Simulation summary

Crystal  System  Method  Remark  Upper bound on the total one-step unimolecular decomposition rate constant, as log10(k/s⁻¹), at 100 °C  Temperature at which the maximum estimate of the total one-step unimolecular dissociation rate reaches 0.01 s⁻¹ [°C]
gaseous RhH(PF3)4  10 Pa in 100 Pa of N2  unimolecular rate theory on CCSD(T)//PBE0-D3(BJ)  the same calculation in ωB97M-V missed its lab check on main-group rates  1.6  40